First-principles data

r2SCAN meta-GGA gives an O atom (bonded to 1 Ga and 3 Zn at 1.84 to 2.21 Å) in InGaZnO$_4$ (amorphous, low density, 5.53 g/cm³) (undefected host, quenched structure no. 5) (remark: such values missed their lab check; a learned potential made the glass) a quadrupole coupling C_Q of ¹⁷O of -4.47 MHz and a field-gradient asymmetry η of 0.58. LAK on r²SCAN geometries gives an O atom (bonded to 2 In and 2 Zn; 3.64 Å from the defect) at an O vacancy holding one H (charge +1; as H on metal; the missing O was bonded to 1 In and 3 Zn; nearest metals Zn at 1.8 Å, In at 2.1 Å, Zn at 2.3 Å, Zn at 2.5 Å and Zn at 3.6 Å) in amorphous InGaZnO_x (In/Ga/Zn molar ratio 1/1/2) (remark: such values missed their lab check; a learned potential made the glass) a quadrupole coupling C_Q of ¹⁷O of -3.33 MHz. HSE06 on r²SCAN geometries gives an O atom (bonded to 2 In and 1 Ga at 1.84 to 2.18 Å) (the lower in coupling of 2 such) in amorphous oxide of In and Ga in the atomic ratio 1:1 (undefected host, quenched structure no. 3) (remark: such values missed their lab check; a learned potential made the glass) a quadrupole coupling C_Q of ¹⁷O of 4.82 MHz.